DFT results

HSE gives Co6ZnGe (P4/mmm) (spins ferromagnetic) a calculated band-gap energy of 0.00 eV.

LC-ωPBE gives Cs2PtAs2 (Cmcm) a calculated band-gap energy of 5.84 eV.

LAK gives CoPt (P-3m1) (+0.5% isotropic strain within the (0001) plane) a calculated band-gap energy of 0.00 eV. In experiments on unstrained CoPt (P4/mmm), the band gap is 0 eV (metallic, no gap).

r²SCAN predicts that Be2Mg3SSe4 (I-4m2) has a calculated band-gap energy of 3.39 eV.